Computed values

Q: What does SCAN give for Cs2NaAgF6 (I4/mmm, No. 139) (remark: doubtful: the cell and its end members may not have kept one structure)?
A: The mixing energy relative to CsAgF3 and CsNaF3 in the I4/mcm structure is -169.4 meV/atom.